First-principles data

compound	space group	system	functional	remark	result
Al3B2	Pn-3m	-	r²SCAN	-	magnetic moment per atom 0.04 μB per atom
CaY₂H₆	Immm	-	r²SCAN	-	density ρ 3.41 g cm⁻³; energy above the convex hull of competing phases 18 meV/atom; cohesive energy per atom 3.44 eV/atom; total density of states (TDOS) at E_F 0.21 per eV per atom
YMnInO₅	P4/nmm	-	r2SCAN+U	-	volume 11.9 Å^3/atom
ZrPd₂Pt	Cmcm	-	r²SCAN	-	bulk elastic modulus 202 GPa
Fe₄VSe₅	P4/n	-	r2SCAN+rVV10	-	formation enthalpy -0.45 eV/atom
Co₂Pd₅AlS₂	I4/mmm	-	r²SCAN	-	volume 14.1 Å^3/atom
Na₂MgF₄	I4/mmm	-	r2SCAN+rVV10	-	G-modulus 37 GPa; Young modulus 93 GPa
TiCu₃P₂	P2₁/m	-	r2SCAN+rVV10	-	density ρ 6.28 g cm⁻³; energy above the convex hull of competing phases 93 meV/atom; cohesive energy per atom 4.48 eV/atom; total density of states (TDOS) at E_F 0.38 per eV per atom
CsRb2TlAt4	P4/mmm	(214) surface	r2SCAN+rVV10	perhaps lowered by a distortion	γ_surf 0.21 J/m^2
RaMn2N2	I-4m2	-	r²SCAN	-	formation enthalpy -0.42 eV/atom
CsAuHg	Pnma	(101)-oriented surface	r²SCAN	-	γ_surf 0.19 J/m^2
Cs₂CaCl₄	I4/mmm	-	r2SCAN0	-	formation enthalpy -2.56 eV/atom
MgAu₂GeS₄	P4̄2c	-	r²SCAN	-	magnetic moment per atom 0.00 μB per atom
KCuS	I4/mmm	-	HSE06	-	theoretical band gap E_g 2.74 eV
Cu5O4	P-1	-	HSE06	-	theoretical minimum direct band gap 2.23 eV; density ρ 6.37 g cm⁻³; energy above the convex hull of competing phases 70 meV/atom
CdBr2Cl3	P-1	(1-10) surface	r2SCAN+rVV10	-	γ_surf 0.19 J/m^2
KMgSb	P4/nmm	-	r2SCAN+rVV10	-	magnetic moment per atom 0.00 μB per atom
ordered TaMo₂Ga₀.₇₅Al₀.₂₅B₄	Pmmm	-	r²SCAN	-	bulk elastic modulus 271 GPa
Co₂ZnB	P6̄m2	double counting: fixed, bands: pbesol, kelvin: 600	PBEsol+DMFT at 600 K with a fixed double counting	-	minimum of the magnetic-ion character at the VBM and at the CBM (DMFT, 0 if gapless or if the gap is set by a wide band) 0.00 %
PtBe2B2	Pmmn	-	r²SCAN	-	magnetic moment per atom 0.00 μB per atom
Co₂Rh	I4/mmm	-	r²SCAN	-	volume 12.2 Å^3/atom
ScAl₃Mo₄O₁₂	R3̄	-	r2SCAN+U	-	bulk elastic modulus 214 GPa
LiCo₅Mn₆Si₁₂N₂₄	P1	-	r²SCAN	-	highest magnetic moment on any atom 3.80 Bohr magnetons; saturation magnetisation μ_0M_s 0.33 T; magnitude of the spin polarisation of the Fermi-level density of states 100 %; magnetic energy difference ΔE = E_other − E_FM (lowest-energy other order) -189 meV per magnetic atom
Eu2Y2Se5	I4/mmm	-	r²SCAN	the magnetic order is undecided	magnetic moment per atom 1.51 μB per atom